First-principles data

According to MACE-MPA-0 (machine-learned potential), InCu7O4 (P2/m) has a shear modulus (Hill average) of 9.81 GPa and a Young's modulus (Hill average) of 28.06 GPa.